HSE06-D3//r²SCAN+rVV10 predicts that H2O2 adsorbed on amorphous HfO2 with 6.7 F per nm² (adsorbed as the whole molecule, 0.84 per square nanometre) (remark: not checked against measurements; one small patch, and a learned potential made the glass; the surface is metastable, as it has a lower form; a bond of the surface opens) has an adsorption energy, negative when adsorption is favourable of -1.13 eV. harmonic transition-state theory on rev-vdW-DF2 gives N2H4(ad) → 2 NH2(ad) on Ir(111) (CH2CHCH2 precoverage: 2.9 nm⁻²) (surface cell area 1.03 nm²) (remark: this method missed its lab check on clean surfaces' barriers; the layer rearranges into a higher form than its reference, and a lower one may exist; any barrier to entering the layer is left out) a base-10 logarithm of the reaction probability per incident gas molecule at 300 °C, if not blocked by the layer of 0.0. r²SCAN on r²SCAN+rVV10 geometries gives a surface Zn atom (bonded to 3 O, and to O of the adsorbate; 1.4 Å below the adsorbate-free surface's top heavy atom) beside intact adsorbed iPrOH on hydroxyl-terminated wurtzite ZnO(0001) with bridging OH at a surface density of 5.6 nm⁻² (surface coverage 0.92 nm⁻²) (remark: the slab has an unscreened polarization field; at best metastable, as a reacted form is lower; a bond of the surface opens) a Zn Bader charge (ground state) of 1.28 e and a net Bader charge of the core-ionized zinc atom, core-hole charge included of 1.88 e. HSE06 on r²SCAN geometries predicts that an O atom (bonded to 1 Ga and 3 Zn at 1.82 to 2.13 Å) in non-crystalline Ga-Zn oxide of metal composition Ga:Zn = 1:1 (defect-free, melt-quenched sample 6) (remark: such values missed their lab check; a learned potential made the glass) has a NQCC C_Q for ¹⁷O of 3.24 MHz. HSE06 gives an O vacancy with added N near the interface of amorphous HfO2 on amorphous InGa3Zn2O8 (0.2 Å into the amorphous HfO2 from interface 1) (remark: one site in one model; includes a wider rearrangement of the stack; a lower structure may be missing; not checked against measurements) a reaction energy for defect passivation using N2 molecules as source or sink of atoms, Fermi level at the middle of the amorphous InGa3Zn2O8 band gap (exothermic negative) of -0.93 eV and a ΔE_pass for NH3 → passivated defect + 3/2 H2, EF at midgap of a-InGa3Zn2O8 (negative = exothermic) of 0.18 eV. optB88-vdW on rev-vdW-DF2 geometries gives an ordered monolayer of the phosphonic acid C11H26NO3P (R-PO(OH)2 → RPO3H* + H*, R = 11-aminoundecyl, H* on a surface anion) on (001) face of bare monoclinic WO3 (remark: not checked against measurements; a small difference, which magnifies errors; at one density or more, protons moved, so the layer isn't quite the equation's product) an energy change per molecule added on taking the packing density from 1.84 to 3.69 per nm² (negative if energy is released) of -3.4 eV. RPBE//r²SCAN+rVV10 predicts that the removal of one surface atom as VCl4(g) on initially clean VN(100) with 6.0 nm⁻² of N replaced, each by 3 Cl (0.67 nm² surface cell) (remark: not checked against measurements; a rebuilt layer, which a real surface needn't reach; an upper bound; its electronic state is in doubt) has an E_removal (easiest site found, any ligands from the surface) of 0.57 eV. B3LYP-D4/C-PCM predicts that the first intermediate on the reaction profile for In-P bond breaking in water with HF as the etchant (InP represented by the In(OH)2(H2O)-PH2 cluster) (2 further explicit waters, etchant at 1 mol/L, a path on which the metal first binds the new group; at this point: with the bond whole and no new group other than water on the metal) has an indium–phosphorus separation along the bond to the leaving group of 2.702 Å.